Computed values

Si2H6 adsorbed on Si-terminated NbSi2(10-12) precovered with 16.9 Nb per nm², 1.53 nm² cell by rev-vdW-DF2 (remark: the surface itself rearranges; the layer rearranges into a lower form than its reference; an adsorbed state may be short-lived; it may split as it lands; the layer has a lower arrangement that the search missed; the layer is metastable) → shortest adsorbate-to-substrate Si–Nb bond distance 2.63 Å, shortest adsorbate-to-substrate H–Nb bond distance 1.88 Å, longest silicon-hydrogen bond length in the adsorbate 1.88 Å, length of the Si–Si bond in the adsorbed state 2.47 Å